{"formula": "Zn3STeSe", "sg": "Cc", "xc": "DFT-HSE06", "mixing energy relative to Zn3SSe2 and Zn3STe2 in the Cc structure [meV/atom]": 8.623}